Electrons in the conduction band of rock-salt KBr [Fm-3m] was studied in r²SCAN+SOC, where its (S²σ/τ)_max at room temperature equals 2.6 ×10¹⁰ W/(m K² s), its (S²σ/τ)_max at T = 600 K equals 7.1 ×10¹⁰ W/(m K² s) and its (S²σ/τ)_max at T = 900 K equals 13 ×10¹⁰ W/(m K² s).